Computed values

orthorhombic SiS2(110)/hexagonal CdSe(10-10) interface by r2SCAN+rVV10 with HSE06 band edges → VBO (SiS2 − CdSe) -0.85 eV, CBO (SiS2 − CdSe) 1.57 eV
Re3B on a c-BN(001) substrate by DFT-r2SCAN → interface energy 4.65 J m-2
tetragonal AgInS2(110)/tetragonal CuGaSe2(110) interface by r2SCAN+rVV10 (remark: not checked against measurements) → VBO (AgInS2 − CuGaSe2) -0.76 eV, CBO (AgInS2 − CuGaSe2) -0.54 eV
TaGe2 on AlN(0001) by r2SCAN with HSE06 band edges (remark: this method failed its lab check) → electron barrier height 2.59 eV, hole barrier height 3.01 eV
KTaO3–LaAl0.5Ga0.5O3 heterointerface on SrTiO3(001) by a dielectric-dependent hybrid + SOC → VBO (KTaO3 − LaAl0.5Ga0.5O3) -0.202 eV, calculated energy gap of KTaO3 3.854 eV, calculated energy gap of LaAl0.5Ga0.5O3 5.631 eV
IrSn on GaAs(001) by DFT-r2SCAN → interface energy 0.87 J m-2
hexagonal GaN(11-20)/tetragonal AlGaAs2(112) [zincblende (110)] junction by r2SCAN+rVV10 → separation work 1.31 J m-2, shortest nearest-neighbor distance across the interface 1.90 Å, interface dipole -0.10 eV
tetragonal Pt2Si(112)/orthorhombic GdScO3(100) junction by r2SCAN+rVV10 → shortest nearest-neighbor distance across the interface 1.74 Å, interface dipole 2.16 eV
2D heterostructure ZrSeS/Mo0.75W0.25Se2 by r2SCAN+rVV10 with HSE06 band edges (remark: this method failed a lab check: barrier for holes) → VBO (Mo0.75W0.25Se2 − ZrSeS) 0.664 eV
monoclinic Cu6Sn5(001)/cubic InSb(110) junction by r2SCAN+rVV10 (remark: this method failed a lab check: work of separation) → separation work 1.01 J m-2
In0.5Ga0.5P–In0.125Ga0.875As heterointerface on GaAs(001) by HSE06 + SOC → CBO (In0.125Ga0.875As − In0.5Ga0.5P) -0.324 eV, VBO (In0.5Ga0.5P − In0.125Ga0.875As) -0.527 eV, calculated energy gap of In0.5Ga0.5P 1.940 eV, calculated energy gap of In0.125Ga0.875As 1.089 eV
amorphous Ge0.7Hf0.3O2 on GaN by dielectric-dependent PBE0 (remark: a learned potential made the glass) → calculated E_g,ins 6.586 eV
Co(0001) on LaGaO3(120) (orthorhombic perovskite structure) by r2SCAN+rVV10 (remark: the interface didn't stay intact) → interfacial separation 1.40 Å
trigonal Ta2N(11-2-1)/tetragonal AgAlTe2(110) junction by r2SCAN+rVV10 (remark: this method failed a lab check: work of separation) → separation work 1.91 J m-2
orthorhombic LaRh(010)/orthorhombic InS(100) junction by r2SCAN+rVV10 → shortest nearest-neighbor distance across the interface 2.37 Å, interface dipole -2.57 eV
rhombohedral RbLuS2(0001)/cubic CeO2(111) junction by r2SCAN+rVV10 → separation work 0.45 J m-2, shortest nearest-neighbor distance across the interface 3.23 Å, interface dipole -3.21 eV
hexagonal Os(10-11)/HfO2(010) [Pbca] junction by r2SCAN+rVV10 → shortest nearest-neighbor distance across the interface 1.99 Å, interface dipole 0.57 eV
Nb2AlC on Si(110) by DFT-r2SCAN → interface energy 0.30 J m-2
S substituting for Si at the MoSi2(110)/Si(001) interface, 1.12×10¹⁴ cm⁻² by DFT-HSE06 (remark: a lone dopant may differ; an idealized interface; the same calculation in r2SCAN failed its lab check) → E_seg (relative to bulk MoSi2) -2.71 eV, Schottky barrier height change for electrons relative to the clean interface -0.42 eV
amorphous Hf0.7Si0.3O2 on InGaSb2 by DFT-r2SCAN (remark: a learned potential made the glass; this method failed its lab check) → volumetric mass density of the gate dielectric 6.655 g/cc, optical dielectric constant of the insulator 3.374
I4/mmm Bi2O2Se(112) on Fd-3m Ag2MoO4(111) by r2SCAN+rVV10 → separation work 1.13 J m-2, shortest nearest-neighbor distance across the interface 2.26 Å, interface dipole -0.08 eV
orthorhombic LaRh(010)/cubic NaH(100) junction by r2SCAN+rVV10 → shortest nearest-neighbor distance across the interface 2.76 Å, interface dipole 1.00 eV
Fm-3m Pt(110) on I-42d MgGeP2(110) by r2SCAN+rVV10 (remark: this method failed a lab check: work of separation) → separation work 3.70 J m-2
film of La(111) on V2C(111) (ζ-Fe2N type) by r2SCAN+rVV10 → ideal work of separation (W_sep) 2.92 J m-2, adhesion work (no more than twice the surface energy of the metal) 1.70 J m-2, θ_c 0 °, interfacial separation 1.67 Å
hexagonal MoSe2(0001) contacted by cubic Fe3Si(111) by r2SCAN+rVV10 with HSE06 band edges (remark: this method failed a lab check: a barrier's change between two metals on one substrate) → electron barrier height 0.40 eV, hole barrier height 1.00 eV
InSiTe3 homobilayer by r2SCAN+rVV10 (remark: this method failed a lab check: work of separation) → interfacial work of separation 0.263 J m-2
tetragonal TiAl(101)/cubic BAs(110) junction by r2SCAN+rVV10 → shortest nearest-neighbor distance across the interface 2.23 Å, interface dipole -0.39 eV
tetragonal CuGaS2(110)/tetragonal HfO2(100) interface by r2SCAN+rVV10 with HSE06 band edges → VBO (CuGaS2 − HfO2) 3.48 eV, CBO (CuGaS2 − HfO2) -0.64 eV
cubic ZrW2(111)/trigonal Ge2Sb2Te5(0001) junction by r2SCAN+rVV10 → shortest nearest-neighbor distance across the interface 2.70 Å, interface dipole 0.50 eV
film of Cr(110) on TaN(10−11) (ε-TaN structure) by r2SCAN+rVV10 → ideal work of separation (W_sep) 3.77 J m-2, adhesion work (no more than twice the surface energy of the metal) 3.77 J m-2, θ_c 78 °, interfacial separation 1.53 Å
film of Rh(001) on CaF2(111) (fluorite type) by r2SCAN+rVV10 (remark: this method failed a lab check: a work of adhesion's change between two substrates) → ideal work of separation (W_sep) 0.57 J m-2, adhesion work (no more than twice the surface energy of the metal) 0.57 J m-2, θ_c 144 °
rhombohedral PtCoO2(01-12)/hexagonal InN(11-20) junction by r2SCAN+rVV10 (remark: this method failed a lab check: work of separation) → separation work 1.83 J m-2